Simulation summary

Crystal, Symmetry, Method, Result
hexagonal Sc3Zr3MnBi2, P-62m, r2SCAN meta-GGA, Zr NQCC (absolute value) 9.51 MHz; highest nuclear quadrupole resonance frequency of zirconium 2.54 MHz; electric field gradient Vzz at Mn -1.54 ×10²¹ V/m²; η of the EFG at Mn 0.05; Mn NQCC (absolute value) 12.3 MHz; highest nuclear quadrupole resonance frequency of manganese 3.68 MHz
La4AsN2, Cmcm, r2SCAN meta-GGA, N NQCC (absolute value) 0.766 MHz; highest nuclear quadrupole resonance frequency of nitrogen 0.586 MHz
Sr2NiCuGe4, Amm2, r2SCAN meta-GGA, Cu NQCC (absolute value) 11.4 MHz; highest nuclear quadrupole resonance frequency of copper 5.68 MHz
tetragonal Ti2MnFeIr2Al2, P-4m2, r2SCAN meta-GGA, Al NQCC (absolute value) 0.948 MHz; highest nuclear quadrupole resonance frequency of aluminum 0.279 MHz
trigonal Cd2OS, P3m1, r2SCAN meta-GGA, S NQCC (absolute value) 9.24 MHz; highest nuclear quadrupole resonance frequency of sulfur 4.62 MHz
hexagonal TaVGeC, P63mc, r2SCAN meta-GGA, V NQCC (absolute value) 0.218 MHz; highest nuclear quadrupole resonance frequency of vanadium 0.047 MHz; electric field gradient Vzz at Ge -14.1 ×10²¹ V/m²; η of the EFG at Ge 0.00; Ge NQCC (absolute value) 66.6 MHz; highest nuclear quadrupole resonance frequency of germanium 11.1 MHz
triclinic NaLuP2S6, P-1, r2SCAN meta-GGA, Lu NQCC (absolute value) 942 MHz; highest nuclear quadrupole resonance frequency of lutetium 185 MHz
orthorhombic BaCuP, Cmcm, r2SCAN+rVV10, Cu NQCC (absolute value) 51.8 MHz; highest nuclear quadrupole resonance frequency of copper 26.4 MHz; electric field gradient Vzz at P 0.63 ×10²¹ V/m²; η of the EFG at P 0.36
tetragonal Nb8Ni2PdSb4, I-42m, r2SCAN meta-GGA, Ni NQCC (absolute value) 19.4 MHz; highest nuclear quadrupole resonance frequency of nickel 9.81 MHz; electric field gradient Vzz at Pd -0.35 ×10²¹ V/m²; η of the EFG at Pd 0.00; Pd NQCC (absolute value) 5.65 MHz; highest nuclear quadrupole resonance frequency of palladium 1.70 MHz
monoclinic Na2CrBr4, C2/m, r2SCAN+U+rVV10, Cr NQCC (absolute value) 21.3 MHz; highest nuclear quadrupole resonance frequency of chromium 10.7 MHz
Zr5Ge3O, P63/mcm, r2SCAN meta-GGA, O NQCC (absolute value) 0.432 MHz; highest nuclear quadrupole resonance frequency of oxygen 0.130 MHz
ZrTiCo, P21/m, r2SCAN meta-GGA, Ti NQCC (absolute value) 12.8 MHz; highest nuclear quadrupole resonance frequency of titanium 2.74 MHz; electric field gradient Vzz at Co -3.35 ×10²¹ V/m²; η of the EFG at Co 0.56; Co NQCC (absolute value) 34.1 MHz; highest nuclear quadrupole resonance frequency of cobalt 7.06 MHz
NiPt(NH3)4(C2O4)2·4H2O, I222, r2SCAN+U+rVV10, Ni NQCC (absolute value) 6.23 MHz; highest nuclear quadrupole resonance frequency of nickel 3.18 MHz; electric field gradient Vzz at C 3.68 ×10²¹ V/m²; η of the EFG at C 0.32
K4IBr2Cl, Imma, r2SCAN+rVV10, Cl NQCC (absolute value) 1.51 MHz; highest nuclear quadrupole resonance frequency of chlorine 0.765 MHz
orthorhombic Er2Ni2In, Cmmm, r2SCAN meta-GGA, In NQCC (absolute value) 251 MHz; highest nuclear quadrupole resonance frequency of indium 41.6 MHz
monoclinic BeNiGe2O6, C2/c, r2SCAN+U, Ni NQCC (absolute value) 17.8 MHz; highest nuclear quadrupole resonance frequency of nickel 8.94 MHz; electric field gradient Vzz at Ge -6.05 ×10²¹ V/m²; η of the EFG at Ge 0.46; Ge NQCC (absolute value) 28.7 MHz; highest nuclear quadrupole resonance frequency of germanium 4.70 MHz